Simulation summary

Hf2FePtSb2 (I-42d) / PET-OMat-S (machine-learned potential) / single-crystal elastic constant C44: 68.53 GPa / Poisson's ratio (Hill): 0.284 / longitudinal wave velocity of the polycrystalline aggregate: 4.444 km/s / polycrystalline shear wave velocity: 2.442 km/s / Debye temperature from elastic constants: 297.9 K
Zr2Co2Au (P4/mbm) / DFT-PBEsol / incompressibility: 171 GPa
gamma-Nb4N3 (I4/mmm), Re substituting for Nb (5-fold site), 1 in 20 / optB88-vdW / DOS within ~0.4 eV of E_F: 0.388 states/eV per atom
Al2Te5 (P-1) / HSE06+D3 / computed energy gap: 1.5 eV